Relaxed structures from a DFT study of an O vacancy near the interface of amorphous SiO2 on monolayer MoS2

They can include metastable forms and reference structures, such as a clean host or a free molecule. Learned potentials proposed many of the starting structures, and made any amorphous part.

A reaction's end (H9Mo16O85S32Si41, charge +1), relaxed in r2SCAN+rVV10:
183
Lattice="12.6898 0 0 0 10.9897 0 0 0 22.2049" pbc="T T T"
S 0.823 0.207 1.4
S 3.998 0.214 1.39
S 7.175 0.212 1.398
S 10.349 0.204 1.405
S 2.41 2.967 1.396
S 5.594 2.962 1.402
S 8.765 2.957 1.404
S 11.933 2.962 1.399
S 0.83 5.712 1.408
S 4.002 5.701 1.409
S 7.169 5.691 1.423
S 10.358 5.701 1.418
S 2.426 8.445 1.439
S 5.59 8.447 1.403
S 11.925 8.446 1.418
S 8.769 8.453 1.403
Mo 4 2.047 2.945
Mo 0.83 2.041 2.954
Mo 7.177 2.04 2.96
Mo 10.35 2.042 2.959
Mo 2.416 4.791 2.965
Mo 5.584 4.785 2.97
Mo 8.769 4.783 2.969
Mo 11.938 4.792 2.965
Mo 0.825 7.535 2.975
Mo 4.008 7.526 2.969
Mo 7.186 7.534 2.956
Mo 10.345 7.534 2.972
Mo 2.416 10.293 2.959
Mo 5.585 10.291 2.951
Mo 8.754 10.279 2.959
Mo 11.935 10.281 2.968
S 0.834 0.213 4.517
S 3.996 0.231 4.496
S 7.167 0.208 4.516
S 10.334 0.204 4.506
S 5.585 2.95 4.518
S 2.416 2.953 4.512
S 8.765 2.951 4.521
S 11.941 2.964 4.5
S 0.829 5.703 4.53
S 4 5.699 4.528
S 7.179 5.703 4.52
S 10.35 5.699 4.528
S 5.6 8.449 4.496
S 2.42 8.46 4.523
S 8.755 8.45 4.518
S 11.929 8.452 4.533
H 5.012 9.223 6.479
H 10.864 0.976 6.843
O 11.748 1.29 7.059
O 4.691 9.878 7.114
H 12.033 6.691 7.426
O 11.22 3.884 7.703
H 10.098 8.249 7.698
O 9.466 8.984 7.705
O 11.217 6.575 7.924
Si 12.02 2.515 8.061
O 0.975 2.702 8.096
O 7.104 9.908 8.295
Si 5.509 10.13 8.465
H 5.684 3.178 8.629
Si 10.981 5.158 8.693
Si 8.325 8.972 8.84
O 5.054 0.676 8.908
O 9.434 5.243 9.191
O 7.872 7.437 9.181
Si 1.77 2.199 9.437
O 5.129 3.203 9.426
O 6.757 5.082 9.493
O 11.563 2.119 9.588
O 5.077 9.11 9.63
Si 4.15 1.747 9.698
Si 8.115 5.972 9.791
O 1.066 0.777 9.875
O 12.049 4.925 9.888
O 8.829 9.609 10.235
O 4.229 5.501 10.344
Si 5.534 4.606 10.418
O 11.253 10.643 10.44
Si 12.23 0.939 10.477
O 1.674 5.907 10.483
O 1.457 3.329 10.587
Si 0.637 4.722 10.845
O 3.282 7.838 11.001
Si 4.338 9.028 11.046
O 9.127 1.099 11.148
Si 9.765 10.576 11.095
Si 3.066 6.275 11.186
O 4.344 1.75 11.302
O 3.487 10.377 11.292
O 8.162 5.92 11.407
O 5.801 4.249 11.943
O 12.464 1.382 12.022
O 10.609 5.894 12.032
O 9.199 3.551 12.185
O 5.453 8.832 12.209
Si 3.757 0.606 12.331
Si 8.637 2.04 12.383
O 7.002 2.076 12.409
O 0.225 4.91 12.412
Si 9.206 5.173 12.393
O 0.817 10.02 12.602
O 9.834 10.021 12.622
O 3.085 5.886 12.758
O 12.585 7.542 12.791
O 2.353 1.149 12.885
Si 0.824 0.614 12.988
Si 11.916 6.079 12.973
Si 6.07 3.177 13.144
O 4.818 0.05 13.417
O 7.355 10.26 13.447
Si 0.713 8.71 13.549
Si 5.832 9.759 13.494
O 9.081 1.261 13.746
O 4.667 2.676 13.795
O 2.221 8.157 13.831
Si 8.894 10.624 13.814
O 8.895 5.492 13.932
Si 2.76 6.659 14.158
O 6.9 3.792 14.388
O 0.337 0.82 14.498
O 11.406 5.983 14.505
O 5.638 8.906 14.834
O 0.022 9.214 14.939
O 1.581 5.939 15.023
O 4.146 6.724 14.998
Si 9.893 5.984 15.108
O 9.329 10.021 15.223
Si 4.058 2.778 15.318
O 2.829 3.792 15.312
O 9.27 7.407 15.552
Si 0.214 10.67 15.645
O 3.546 1.335 15.815
Si 4.873 7.899 15.84
Si 6.786 3.584 16.003
Si 1.794 4.741 16.106
O 5.212 3.349 16.303
O 9.928 4.933 16.33
Si 9.217 8.834 16.312
O 7.619 2.269 16.475
O 1.584 10.664 16.496
O 11.689 0.142 16.555
O 0.495 3.859 16.551
O 3.753 8.749 16.638
O 7.38 4.844 16.831
O 5.94 7.34 16.935
Si 2.636 0.775 17.035
O 7.837 9.095 17.141
O 10.493 8.834 17.278
Si 8.86 4.849 17.546
O 2.423 5.351 17.474
O 9.566 1.01 17.731
O 1.866 1.983 17.772
Si 11.134 0.74 17.943
Si 8.354 2.042 17.922
Si 0.577 2.968 17.934
Si 6.669 8.349 18.004
O 3.595 0.012 18.082
Si 3.863 9.404 18.122
O 11.944 2.109 18.267
O 8.976 3.475 18.385
O 9.162 6.11 18.474
O 5.436 9.265 18.577
O 12.66 8.378 18.667
Si 11.157 8.983 18.745
H 6.773 0.784 18.93
O 2.728 8.703 19.023
O 7.304 1.575 19.054
O 0.918 3.993 19.138
Si 2.064 5.16 19.067
O 11.285 10.578 19.081
O 7.411 7.759 19.31
Si 1.304 8.117 19.569
H 3.849 3.968 19.716
O 1.491 6.519 19.696
Si 8.887 7.159 19.675
O 10.121 8.219 19.744
O 3.384 4.782 19.919
O 0.943 8.834 20.966
O 8.832 6.455 21.117
H 8.022 6.011 21.387
H 1.62 8.846 21.654

A reaction's end (H9Mo16O85S32Si41, charge +1), relaxed in r2SCAN+rVV10:
183
Lattice="12.6898 0 0 0 10.9897 0 0 0 22.2049" pbc="T T T"
S 0.785 0.21 1.375
S 3.962 0.214 1.361
S 7.14 0.212 1.373
S 10.311 0.207 1.384
S 2.372 2.971 1.37
S 5.558 2.965 1.372
S 8.729 2.961 1.38
S 11.896 2.966 1.379
S 0.792 5.713 1.389
S 3.965 5.703 1.385
S 7.134 5.694 1.399
S 10.325 5.703 1.402
S 2.39 8.443 1.417
S 5.554 8.448 1.38
S 11.889 8.448 1.397
S 8.733 8.455 1.383
Mo 0.795 2.042 2.93
Mo 7.139 2.042 2.934
Mo 10.312 2.045 2.936
Mo 3.965 2.05 2.915
Mo 2.38 4.793 2.943
Mo 5.547 4.786 2.944
Mo 8.732 4.786 2.947
Mo 11.902 4.793 2.949
Mo 3.973 7.527 2.947
Mo 7.149 7.536 2.934
Mo 2.38 10.295 2.93
Mo 5.548 10.293 2.925
Mo 8.717 10.281 2.938
Mo 11.899 10.283 2.945
Mo 0.789 7.537 2.954
Mo 10.309 7.536 2.952
S 0.802 0.214 4.491
S 3.958 0.235 4.464
S 7.128 0.211 4.491
S 10.299 0.209 4.485
S 2.383 2.954 4.486
S 5.547 2.95 4.489
S 8.725 2.952 4.497
S 11.905 2.962 4.482
S 0.795 5.706 4.511
S 3.966 5.7 4.504
S 7.14 5.704 4.497
S 10.311 5.702 4.51
S 2.386 8.464 4.499
S 5.562 8.452 4.474
S 8.717 8.453 4.497
S 11.894 8.456 4.512
H 5.077 9.347 6.461
H 10.915 1.024 6.7
O 11.771 1.215 7.097
O 4.783 10.047 7.06
H 12.038 6.571 7.297
O 11.297 3.823 7.745
H 10.062 8.276 7.656
O 9.437 9.012 7.716
O 11.282 6.513 7.891
Si 12.076 2.446 8.069
O 1.039 2.557 8.129
O 7.077 9.876 8.424
Si 5.495 10.208 8.484
Si 11.042 5.126 8.707
Si 8.322 8.939 8.88
O 5.104 0.74 8.965
O 9.512 5.22 9.225
O 7.925 7.394 9.194
Si 1.919 2.233 9.454
O 4.925 3.364 9.469
O 6.839 5.029 9.497
O 4.864 9.167 9.547
O 11.674 2.05 9.616
Si 4.305 1.908 9.731
Si 8.155 5.921 9.803
O 12.126 4.912 9.897
O 1.127 0.664 9.968
Si 5.53 4.603 10.339
O 8.868 9.555 10.274
O 1.825 5.783 10.435
O 4.446 5.794 10.383
H 1.732 10.985 10.38
O 11.283 10.588 10.539
Si 12.192 0.908 10.592
O 1.432 3.244 10.631
Si 0.707 4.706 10.859
O 3.118 7.921 11.036
Si 4.215 9.078 11.001
O 9.175 1.072 11.176
Si 3.149 6.324 11.175
Si 9.759 10.53 11.153
O 4.402 1.727 11.347
O 3.344 10.434 11.294
O 8.224 5.906 11.423
O 5.774 4.258 11.906
O 10.669 5.862 12.042
O 12.489 1.399 12.09
O 5.389 8.896 12.109
O 9.258 3.525 12.198
Si 3.755 0.64 12.358
Si 8.644 2.035 12.39
O 7.017 2.087 12.384
O 0.308 4.949 12.419
Si 9.257 5.15 12.401
O 0.842 10.062 12.65
O 9.819 9.99 12.68
O 3.121 5.929 12.751
O 12.608 7.574 12.79
O 2.353 1.21 12.913
Si 11.965 6.094 12.98
Si 0.847 0.648 13.084
Si 6.061 3.199 13.088
O 4.758 0 13.444
Si 5.803 9.731 13.448
O 7.32 10.257 13.411
Si 0.735 8.723 13.579
O 9.056 1.247 13.761
O 4.686 2.653 13.794
Si 8.848 10.616 13.838
O 8.955 5.466 13.943
O 2.235 8.169 13.871
Si 2.768 6.656 14.161
O 6.897 3.813 14.339
O 11.454 6.013 14.514
O 0.354 0.846 14.58
O 5.66 8.812 14.751
O 1.577 5.92 14.998
O 4.126 6.697 15.043
O 0.035 9.23 14.962
Si 9.938 5.992 15.113
Si 4.084 2.78 15.315
O 2.853 3.795 15.315
O 9.261 10.029 15.257
O 9.291 7.411 15.545
Si 0.223 10.666 15.706
O 3.552 1.346 15.832
Si 4.885 7.888 15.829
Si 6.813 3.603 15.951
Si 1.801 4.736 16.096
O 5.245 3.355 16.288
O 9.982 4.951 16.344
Si 9.197 8.822 16.329
O 7.656 2.293 16.429
O 0.508 3.841 16.54
O 1.595 10.668 16.548
O 11.68 0.122 16.591
O 3.804 8.816 16.597
O 7.415 4.865 16.773
O 5.928 7.331 16.947
Si 2.654 0.792 17.062
O 7.823 9.065 17.168
O 10.473 8.842 17.294
Si 8.875 4.866 17.524
O 2.407 5.368 17.465
O 9.561 1.026 17.745
O 1.879 1.996 17.799
Si 8.349 2.067 17.896
Si 0.58 2.972 17.938
Si 11.123 0.744 17.971
Si 6.653 8.326 18.031
O 3.62 0.028 18.103
Si 3.872 9.416 18.107
O 11.951 2.107 18.274
O 8.969 3.496 18.372
O 9.154 6.133 18.453
O 5.427 9.248 18.602
O 12.64 8.391 18.664
Si 11.134 8.989 18.762
H 6.744 0.815 18.88
O 7.269 1.609 19.005
O 2.712 8.695 18.957
O 0.904 4.013 19.132
Si 2.051 5.178 19.059
O 11.257 10.582 19.11
O 7.389 7.737 19.34
Si 1.297 8.133 19.547
H 3.842 3.989 19.705
O 1.477 6.535 19.691
Si 8.876 7.147 19.681
O 10.102 8.218 19.76
O 3.372 4.801 19.908
O 0.963 8.876 20.936
O 8.839 6.409 21.105
H 8.024 5.979 21.387
H 1.633 8.861 21.632

A reaction's end (H9Mo16O85S32Si41, charge +1), relaxed in r2SCAN+rVV10:
183
Lattice="12.6898 0 0 0 10.9897 0 0 0 22.2049" pbc="T T T"
S 10.329 0.048 1.505
S 0.808 0.052 1.512
S 3.978 0.057 1.509
S 7.151 0.056 1.504
S 2.397 2.809 1.507
S 5.57 2.804 1.507
S 8.744 2.799 1.503
S 11.917 2.803 1.5
S 3.982 5.548 1.514
S 7.153 5.542 1.513
S 10.333 5.549 1.508
S 0.816 5.558 1.51
S 2.406 8.295 1.546
S 5.568 8.295 1.513
S 8.745 8.302 1.507
S 11.907 8.293 1.52
Mo 0.813 1.887 3.062
Mo 3.984 1.89 3.062
Mo 7.158 1.886 3.063
Mo 10.33 1.885 3.059
Mo 2.398 4.636 3.072
Mo 5.567 4.631 3.069
Mo 8.747 4.628 3.062
Mo 11.917 4.638 3.058
Mo 0.805 7.38 3.078
Mo 3.988 7.372 3.077
Mo 7.165 7.379 3.06
Mo 10.323 7.379 3.069
Mo 2.396 10.138 3.077
Mo 5.567 10.135 3.064
Mo 8.736 10.125 3.061
Mo 11.913 10.127 3.072
S 10.313 0.049 4.606
S 0.807 0.061 4.629
S 3.983 0.069 4.622
S 7.153 0.057 4.621
S 2.398 2.8 4.622
S 5.571 2.8 4.623
S 8.747 2.797 4.621
S 11.919 2.814 4.598
S 0.804 5.547 4.631
S 3.985 5.543 4.632
S 7.162 5.546 4.619
S 10.327 5.543 4.617
S 2.397 8.3 4.632
S 5.58 8.294 4.609
S 8.737 8.294 4.621
S 11.906 8.295 4.633
H 4.903 8.881 6.679
O 11.437 1.259 7.132
H 11.815 6.649 7.164
H 10.676 0.686 7.267
O 4.593 9.41 7.429
O 11.018 3.916 7.674
H 10.231 8.339 7.661
O 9.674 9.133 7.724
O 11.077 6.608 7.783
O 0.742 2.762 7.944
Si 11.782 2.542 8.027
O 7.188 9.865 8.044
Si 5.641 10.021 8.468
Si 10.868 5.231 8.629
O 5.189 0.622 8.661
Si 8.428 9.059 8.741
H 3.071 2.151 8.988
O 8.005 7.54 9.111
O 9.368 5.288 9.223
Si 1.528 2.36 9.293
O 5.433 3.147 9.419
O 6.651 5.358 9.472
Si 4.717 1.765 9.628
O 11.492 2.222 9.612
O 1.013 0.911 9.815
O 12.026 5.075 9.756
Si 8.068 6.087 9.785
O 5.532 9.379 9.936
O 8.769 9.791 10.139
O 4.055 5.155 10.245
Si 5.536 4.543 10.292
O 1.411 3.498 10.419
O 1.652 6.088 10.439
O 11.23 10.719 10.423
Si 12.178 1.028 10.472
Si 0.6 4.9 10.732
O 3.706 7.663 10.669
Si 3.14 6.221 11.046
O 9.145 1.212 11.122
O 4.343 1.536 11.139
Si 4.522 8.95 11.106
Si 9.725 10.673 11.061
O 8.134 6.045 11.402
O 3.443 10.135 11.351
O 5.86 4.336 11.86
O 12.457 1.472 12.002
O 10.582 5.954 11.994
Si 3.717 0.472 12.231
O 9.152 3.642 12.175
O 6.98 2.12 12.346
O 0.204 4.995 12.308
Si 8.613 2.124 12.36
Si 9.165 5.266 12.371
O 5.426 8.717 12.428
O 0.74 10.078 12.531
O 9.757 10.084 12.574
O 2.353 1.142 12.74
O 3.141 5.982 12.652
O 12.538 7.607 12.747
Si 0.815 0.662 12.935
Si 11.893 6.136 12.924
Si 6.075 3.267 13.059
O 4.796 0.075 13.36
Si 0.693 8.766 13.481
O 7.315 10.301 13.506
Si 5.798 9.794 13.593
O 9.046 1.325 13.718
O 4.666 2.757 13.682
O 2.219 8.23 13.697
Si 8.861 10.688 13.804
O 8.883 5.582 13.917
Si 2.787 6.744 14.046
O 6.912 3.851 14.317
O 0.386 0.872 14.459
O 11.411 6.007 14.463
O 1.602 6.008 14.895
O 4.151 6.836 14.924
O 0.048 9.264 14.894
O 5.557 9.094 15.01
Si 9.903 6.046 15.084
Si 4.06 2.844 15.201
O 2.815 3.838 15.179
O 9.345 10.091 15.201
O 9.315 7.482 15.528
Si 0.259 10.714 15.605
O 3.567 1.396 15.708
Si 6.778 3.654 15.931
Si 4.821 7.949 15.889
Si 1.807 4.808 15.98
O 5.196 3.432 16.202
O 9.929 5.002 16.312
Si 9.232 8.902 16.294
O 7.595 2.334 16.417
O 1.645 10.696 16.424
O 11.751 0.188 16.532
O 0.509 3.934 16.452
O 3.658 8.675 16.746
O 7.374 4.909 16.768
Si 2.678 0.835 16.943
O 5.924 7.377 16.943
O 7.842 9.131 17.117
O 2.466 5.416 17.334
O 10.505 8.918 17.265
Si 8.84 4.916 17.511
O 9.6 1.115 17.606
O 1.884 2.041 17.658
Si 8.355 2.099 17.848
Si 0.61 3.042 17.836
Si 11.154 0.828 17.885
O 3.651 0.088 17.987
Si 6.666 8.403 17.99
Si 3.85 9.476 18.149
O 11.974 2.196 18.195
O 8.942 3.536 18.343
O 9.132 6.17 18.455
O 5.437 9.33 18.557
O 12.665 8.519 18.7
Si 11.146 9.085 18.741
H 6.788 0.796 18.823
Si 2.119 5.245 18.93
O 7.339 1.567 18.982
O 0.982 4.072 19.027
O 2.708 8.915 19.139
O 11.244 10.689 19.055
O 7.405 7.829 19.305
O 1.544 6.608 19.539
H 3.928 4.084 19.57
Si 1.306 8.202 19.589
Si 8.882 7.223 19.661
O 10.11 8.294 19.721
O 3.45 4.891 19.774
O 8.85 6.521 21.107
O 0.91 8.734 21.057
H 8.065 6.032 21.373
H 1.584 8.693 21.747

A reaction's end (H9Mo16O85S32Si41, charge +1), relaxed in r2SCAN+rVV10:
183
Lattice="12.6898 0 0 0 10.9897 0 0 0 22.2049" pbc="T T T"
S 0.741 0.289 1.39
S 3.916 0.296 1.379
S 7.092 0.294 1.387
S 10.268 0.287 1.395
S 5.512 3.048 1.391
S 8.684 3.043 1.396
S 11.852 3.047 1.394
S 2.328 3.053 1.389
S 0.749 5.794 1.408
S 3.92 5.785 1.407
S 7.087 5.775 1.421
S 10.282 5.782 1.419
S 2.348 8.523 1.441
S 5.508 8.528 1.401
S 8.687 8.53 1.396
S 11.848 8.527 1.412
Mo 0.749 2.122 2.946
Mo 3.92 2.131 2.934
Mo 7.095 2.124 2.949
Mo 10.267 2.125 2.95
Mo 2.333 10.377 2.949
Mo 5.503 10.374 2.943
Mo 8.672 10.361 2.947
Mo 2.335 4.874 2.963
Mo 5.502 4.867 2.966
Mo 8.688 4.866 2.964
Mo 11.858 4.873 2.965
Mo 0.744 7.617 2.974
Mo 3.929 7.608 2.97
Mo 7.104 7.618 2.954
Mo 10.265 7.616 2.967
Mo 11.854 10.363 2.959
S 0.754 0.295 4.508
S 3.911 0.316 4.482
S 7.088 0.292 4.504
S 10.251 0.286 4.495
S 2.336 3.033 4.505
S 5.504 3.03 4.508
S 8.682 3.032 4.513
S 11.858 3.041 4.497
S 0.749 5.786 4.53
S 3.92 5.779 4.527
S 7.097 5.785 4.516
S 10.267 5.782 4.527
S 2.339 8.546 4.52
S 5.518 8.537 4.497
S 8.675 8.536 4.512
S 11.848 8.537 4.528
H 5.065 9.527 6.443
H 10.8 1.027 6.806
O 11.691 1.292 7.055
O 4.808 10.195 7.096
H 12.032 6.682 7.374
O 11.214 3.889 7.713
H 10.052 8.221 7.707
O 9.404 8.942 7.734
O 11.242 6.582 7.915
Si 11.995 2.51 8.054
O 0.953 2.675 8.068
O 7.095 9.901 8.464
Si 5.512 10.204 8.529
Si 11.017 5.172 8.701
Si 8.312 8.919 8.917
O 5.102 0.693 9.156
O 7.844 7.393 9.248
O 9.496 5.266 9.251
Si 1.77 2.157 9.384
O 4.873 3.322 9.522
O 6.836 4.981 9.513
O 4.894 9.077 9.51
Si 4.152 1.895 9.615
O 11.569 2.108 9.591
O 1.069 0.741 9.845
Si 8.127 5.92 9.832
O 12.136 4.938 9.854
Si 5.521 4.577 10.339
O 8.886 9.517 10.303
O 1.812 5.829 10.425
O 4.44 5.764 10.385
O 11.277 10.619 10.447
Si 12.243 0.919 10.458
O 1.494 3.274 10.568
Si 0.72 4.702 10.805
Si 4.303 9.032 10.989
O 3.189 7.903 11.108
Si 9.8 10.532 11.121
O 9.136 1.044 11.164
Si 3.145 6.308 11.179
O 3.496 10.415 11.274
O 4.157 1.799 11.41
O 8.186 5.876 11.455
H 3.997 2.66 11.843
O 5.72 4.193 11.913
O 12.493 1.363 12.005
O 10.661 5.829 12.023
O 5.502 8.886 12.079
O 9.244 3.507 12.198
Si 3.69 0.493 12.443
Si 8.662 2.007 12.387
O 7.026 2.076 12.427
O 0.307 4.893 12.373
Si 9.254 5.129 12.406
O 0.826 9.979 12.619
O 3.107 5.851 12.741
O 9.893 10.004 12.658
O 12.62 7.505 12.761
Si 11.973 6.033 12.947
Si 0.765 0.564 13.02
O 2.325 1.07 13.035
Si 6.125 3.216 13.138
Si 5.877 9.701 13.439
O 7.389 10.229 13.443
O 4.828 10.977 13.449
Si 0.732 8.656 13.555
O 9.095 1.238 13.76
O 4.718 2.681 13.799
Si 8.928 10.602 13.829
O 2.238 8.109 13.856
O 8.976 5.446 13.953
Si 2.771 6.601 14.147
O 6.94 3.85 14.374
O 0.187 0.758 14.496
O 11.483 5.946 14.489
O 5.67 8.77 14.722
O 0.03 9.144 14.947
O 1.592 5.871 15.003
O 4.152 6.637 14.997
Si 9.979 5.961 15.112
O 9.358 10.008 15.243
Si 4.128 2.784 15.34
O 2.855 3.739 15.325
O 9.353 7.389 15.543
Si 0.235 10.601 15.647
Si 4.902 7.828 15.79
O 3.679 1.329 15.854
Si 6.854 3.621 15.99
Si 1.81 4.695 16.105
O 5.276 3.406 16.295
O 10.028 4.928 16.35
Si 9.231 8.805 16.315
O 1.693 10.639 16.331
O 7.67 2.286 16.433
O 0.518 3.807 16.557
O 3.81 8.73 16.568
O 11.802 0.024 16.676
O 7.474 4.859 16.826
O 5.958 7.275 16.896
Si 2.695 0.728 16.995
O 7.818 9.051 17.091
O 10.455 8.822 17.34
O 2.437 5.321 17.466
Si 8.949 4.83 17.554
O 9.614 0.984 17.665
O 1.873 1.899 17.732
Si 8.406 2.021 17.875
Si 0.61 2.907 17.935
Si 11.162 0.696 17.988
Si 6.677 8.284 17.971
Si 3.877 9.333 18.077
O 3.598 10.928 18.069
O 11.969 2.071 18.294
O 9.039 3.439 18.364
O 9.25 6.067 18.511
O 5.44 9.181 18.558
O 12.648 8.383 18.667
Si 11.139 8.967 18.797
H 6.846 0.734 18.885
O 2.725 8.606 18.934
O 7.351 1.543 18.997
O 0.985 3.918 19.139
Si 2.079 5.132 19.062
O 11.236 10.56 19.159
O 7.438 7.699 19.264
Si 1.303 8.078 19.54
O 1.442 6.473 19.666
Si 8.903 7.115 19.693
H 3.885 4.001 19.775
O 10.131 8.18 19.804
O 3.409 4.821 19.922
O 0.993 8.817 20.934
O 8.784 6.415 21.131
H 7.937 6.053 21.412
H 1.651 8.783 21.641

A reaction's end (H9Mo16O85S32Si41, charge +1), relaxed in r2SCAN+rVV10:
183
Lattice="12.6898 0 0 0 10.9897 0 0 0 22.2049" pbc="T T T"
S 0.803 0.066 1.509
S 3.972 0.071 1.506
S 7.145 0.07 1.502
S 10.324 0.062 1.503
S 2.391 2.823 1.505
S 5.564 2.818 1.505
S 8.738 2.813 1.5
S 11.912 2.818 1.497
S 0.81 5.572 1.507
S 3.976 5.562 1.512
S 7.147 5.556 1.51
S 10.328 5.563 1.506
S 2.401 8.309 1.544
S 5.562 8.309 1.51
S 8.74 8.316 1.504
S 11.902 8.308 1.518
Mo 0.808 1.901 3.059
Mo 3.979 1.904 3.059
Mo 7.152 1.9 3.06
Mo 10.324 1.899 3.056
Mo 5.562 4.645 3.067
Mo 8.742 4.642 3.06
Mo 2.392 4.65 3.07
Mo 11.912 4.652 3.055
Mo 0.8 7.395 3.076
Mo 3.982 7.386 3.075
Mo 7.159 7.393 3.057
Mo 10.318 7.393 3.066
Mo 5.561 10.149 3.062
Mo 8.73 10.139 3.058
Mo 11.908 10.141 3.069
Mo 2.391 10.152 3.074
S 0.802 0.076 4.626
S 3.978 0.082 4.62
S 7.148 0.071 4.618
S 10.307 0.063 4.603
S 2.392 2.814 4.619
S 5.566 2.814 4.62
S 8.741 2.812 4.618
S 11.914 2.828 4.595
S 0.798 5.562 4.628
S 3.979 5.557 4.63
S 7.156 5.56 4.616
S 10.321 5.558 4.615
S 2.392 8.314 4.63
S 5.575 8.308 4.606
S 8.731 8.308 4.618
S 11.9 8.309 4.631
H 4.899 8.882 6.676
O 11.459 1.258 7.134
H 10.659 0.728 7.21
H 11.829 6.647 7.179
O 4.589 9.405 7.43
O 11.02 3.914 7.677
H 10.229 8.325 7.659
O 9.668 9.117 7.715
O 11.084 6.606 7.79
O 0.749 2.764 7.948
Si 11.79 2.543 8.029
O 7.186 9.857 8.04
Si 5.64 10.017 8.466
Si 10.871 5.228 8.634
O 5.19 0.618 8.659
Si 8.427 9.052 8.738
H 3.075 2.149 8.992
O 8.001 7.537 9.117
O 9.37 5.287 9.226
Si 1.533 2.357 9.297
O 5.438 3.14 9.422
O 6.653 5.352 9.476
Si 4.721 1.758 9.629
O 11.497 2.22 9.613
O 1.017 0.907 9.815
O 12.028 5.069 9.762
Si 8.069 6.083 9.789
O 5.532 9.376 9.935
O 8.772 9.791 10.132
O 4.057 5.146 10.248
Si 5.538 4.535 10.296
O 1.414 3.493 10.426
O 1.655 6.082 10.443
O 11.232 10.715 10.422
Si 12.181 1.024 10.471
Si 0.602 4.895 10.737
O 3.712 7.654 10.67
Si 3.143 6.214 11.049
O 9.147 1.208 11.121
O 4.347 1.526 11.139
Si 4.525 8.944 11.106
Si 9.726 10.669 11.057
O 8.136 6.04 11.406
O 3.443 10.126 11.353
O 5.863 4.33 11.864
O 12.459 1.466 12.002
O 10.584 5.948 11.999
Si 3.718 0.464 12.232
O 9.154 3.637 12.177
O 6.982 2.114 12.349
O 0.207 4.99 12.313
Si 8.616 2.118 12.36
Si 9.167 5.26 12.374
O 5.43 8.711 12.427
O 0.741 10.072 12.533
O 9.757 10.077 12.569
O 2.355 1.136 12.739
O 3.144 5.976 12.655
O 12.539 7.602 12.752
Si 0.817 0.656 12.935
Si 11.894 6.13 12.929
Si 6.078 3.26 13.062
O 4.797 0.068 13.361
Si 0.695 8.76 13.484
O 7.317 10.297 13.506
Si 5.8 9.788 13.593
O 9.05 1.318 13.717
O 4.668 2.75 13.685
O 2.221 8.225 13.699
Si 8.864 10.681 13.801
O 8.885 5.573 13.921
Si 2.789 6.739 14.048
O 6.914 3.844 14.32
O 0.39 0.867 14.46
O 11.413 6.001 14.468
O 1.603 6.003 14.897
O 4.152 6.83 14.927
O 0.051 9.26 14.896
O 5.561 9.087 15.009
Si 9.905 6.038 15.088
Si 4.062 2.837 15.203
O 2.818 3.834 15.182
O 9.349 10.082 15.197
O 9.315 7.474 15.532
Si 0.259 10.71 15.606
O 3.565 1.39 15.71
Si 6.78 3.647 15.934
Si 4.823 7.945 15.89
Si 1.808 4.803 15.982
O 5.197 3.423 16.205
O 9.93 4.995 16.317
Si 9.234 8.896 16.293
O 7.597 2.327 16.42
O 1.643 10.693 16.43
O 11.749 0.187 16.529
O 0.511 3.929 16.453
O 3.661 8.674 16.745
O 7.374 4.902 16.771
Si 2.678 0.832 16.946
O 5.926 7.373 16.945
O 7.845 9.128 17.116
O 2.466 5.411 17.336
O 10.508 8.913 17.264
Si 8.84 4.909 17.515
O 9.6 1.108 17.612
O 1.886 2.039 17.662
Si 0.61 3.039 17.838
Si 11.155 0.822 17.885
Si 8.356 2.092 17.852
O 3.652 0.085 17.989
Si 6.669 8.4 17.99
Si 3.852 9.473 18.15
O 11.975 2.19 18.196
O 8.942 3.529 18.347
O 9.132 6.163 18.459
O 5.44 9.328 18.557
O 12.668 8.51 18.697
Si 11.15 9.079 18.739
H 6.787 0.789 18.824
Si 2.119 5.24 18.933
O 7.337 1.56 18.984
O 0.98 4.069 19.029
O 2.712 8.909 19.139
O 11.25 10.682 19.053
O 7.409 7.828 19.306
O 1.548 6.604 19.544
H 3.927 4.075 19.568
Si 1.309 8.197 19.588
Si 8.884 7.22 19.663
O 10.114 8.289 19.72
O 3.45 4.881 19.776
O 8.85 6.522 21.111
O 0.909 8.734 21.053
H 8.064 6.035 21.377
H 1.583 8.698 21.745
